According to r2SCAN+rVV10, Sr (101̄1) [P6₃/mmc] deposited on LaPd₃ (100) [Pm3̄m] has a work of separation of 2.62 J/m², a shortest distance across of 2.72 Å and a contact potential of -2.19 eV.
At the r2SCAN+rVV10 level, Fe (110) [Im3̄m] deposited on Na₂Te (110) [Fm3̄m] (remark: this method failed a lab check: work of separation) shows a work of separation of 1.17 J/m².
According to HSE06 + SOC, Ga₀.₀₆₂₅In₀.₉₃₇₅As/In₀.₅Al₀.₅As₀.₂₅P₀.₇₅ on In₀.₆₂₅Al₀.₃₇₅As(001) has an electron barrier from the first layer into the second of 0.898 eV, a hole barrier from the first layer into the second of 0.511 eV, a calculated first layer's gap of 0.341 eV and a calculated second layer's gap of 1.75 eV.
According to r2SCAN+rVV10 with HSE06 band edges, AgAlS₂ (101) [I4̄2d] grown on ZnIn₂Se₄ (100) [I4̄] has a valence offset (film less substrate) of 0.0742 eV and a conduction offset (film less substrate) of 1.45 eV.